Simulation summary

With HSE06 on r²SCAN geometries, we obtain for an O atom (neighbours Zn at 1.98 Å (which has 5 O), In at 2.19 Å (4 O), In at 2.23 Å (6 O), In at 2.29 Å (5 O); 3.08 Å from the defect) at an O vacancy (charge +1; the missing O was bonded to 2 In and 2 Zn; nearest metals Zn at 2.0 Å, In at 2.0 Å, In at 2.1 Å, Zn at 2.2 Å and Zn at 3.1 Å) in a-In–Ga–Zn–O with cation ratio In:Ga:Zn = 5:1:6 (remark: not checked against measurements; a learned potential made the glass; it may ionize in a larger cell; this form is never the stable one in HSE06) an isotropic ¹⁷O hyperfine coupling of -66.7 MHz, a principal ¹⁷O hyperfine value (smallest in size) of -53.2 MHz, a principal ¹⁷O hyperfine value (middle in size) of -53.4 MHz and a principal ¹⁷O hyperfine value (largest in size) of -93.5 MHz.
Calculations on the transfer of one hydrogen atom from NH3* to the surface, leaving NH2*, on Ru(0001) initially covered with 1.9 EtCp groups/nm² (slab cell with a surface area of 1.59 nm²) with r²SCAN+rVV10//rev-vdW-DF2 (remark: the same calculation in rev-vdW-DF2 missed its lab check on clean surfaces' barriers) yield an activation barrier from the adsorbed reactant of 1.17 eV, a reverse activation barrier from the separately adsorbed products of 1.55 eV and an energy of the transition state relative to the gas-phase reactant of 0.27 eV.
With LAK + a wind-force scattering model, we obtain for the vacancy-mediated Si self-diffusion jump in W5Si3 (space group I4/mcm) (2.47 Å hop between equivalent Si 4a sites, jump vector (0, 0, -0.5) in fractional coordinates) (remark: the same calculation in r2SCAN missed its lab check; its sign is often wrong in transition metals) an electron-wind coefficient K, the wind's effective charge times the resistivity (negative if pushed along the electron flow) (current along the jump) of 22 μΩ cm.
Calculations on gaseous SeO(OH) (name: hydroxooxoselenium) with binary-encounter-Bethe (BEB) theory on Hartree-Fock orbitals with an ωB97M-V threshold (remark: not checked against measurements) yield a peak total electron-impact ionization cross section of 6.31 Å² and an electron energy at the peak of the ionization cross section of 86 eV.
Calculations on Sn–N bond cleavage in Sn(OH)3-NHSn(OH)3 (a cluster model of an oxidized tin nitride surface) by OH⁻ in aqueous solution (3 more waters included explicitly, 1 mol dm⁻³ etchant, proceeds by hydrolysis) with PBE0-D3(BJ)/SMD//B3LYP-D4 (remark: this method missed its lab check; includes the metal's uptake of water; the metal may hold too few waters; forms with a further bridge, which can be much lower, were left out) yield a Gibbs energy of the reactant complex relative to the separated reactants (25 °C) of -121.3 kJ/mol, a Gibbs energy of the transition state relative to the separated reactants (Sn-N breaks, 25 °C) of -70.7 kJ/mol and a Gibbs energy of the product complex relative to the separated reactants (25 °C) of -120.8 kJ/mol.
Calculations on an O atom (bonded to 3 In and 1 Ga; 3.10 Å from the defect) at an O vacancy holding two H (charge 0; as two H on metals; the missing O was bonded to 2 In, 1 Ga and 1 Zn; nearest metals Ga at 2.0 Å, In at 2.4 Å, Zn at 2.4 Å, In at 2.5 Å and In at 3.2 Å) in amorphous In-Ga-Zn oxide (In:Ga:Zn = 4:1:1) with DFT (r2SCAN) (remark: not checked against measurements; a learned potential made the glass; with the core hole its sign may differ) yield an initial-state O 1s binding-energy shift (relative to its element's mean in the defect-free film) of 0.16 eV and an initial-state O 1s binding-energy shift (relative to the same atom without the defect) of 0.18 eV.
With RPBE + Boltzmann transport with electron-phonon scattering, we obtain for NbPd2 (space group Immm) (axes a < b < c) (remark: the same calculation in r2SCAN missed its lab check on Hall coefficients for a constant mean free path; so anisotropic that a polycrystal's value can lie far from the mean) an ordinary weak-field Hall coefficient at 295 K (negative if electron-like) (field along a) of 0.764 ×10⁻¹⁰ m³/C, an ordinary weak-field Hall coefficient at 295 K (negative if electron-like) (field along b) of -0.404 ×10⁻¹⁰ m³/C, an ordinary weak-field Hall coefficient at 295 K (negative if electron-like) (field along c) of 1.16 ×10⁻¹⁰ m³/C, an ordinary weak-field Hall coefficient at 295 K (negative if electron-like) (averaged over directions) of 0.508 ×10⁻¹⁰ m³/C and a phonon-limited Hall mobility at 295 K (from the means over directions) of 3.7 cm²/(V s).
Calculations on an O atom (bonded to 3 In and 1 Zn; 2.98 Å from the defect) at interstitial H (charge +1; as a hydroxyl; nearest metals In at 2.7 Å, Zn at 2.8 Å, In at 2.8 Å, In at 3.1 Å and In at 3.1 Å) in amorphous InGaZnO4 (cooled at 270 K/ps) with HSE06 on r²SCAN geometries (remark: such values missed their lab check; a learned potential made the glass; includes a lasting rearrangement of the glass; the sign means little, as η is near 1) yield a quadrupole coupling C_Q of ¹⁷O of -1.90 MHz.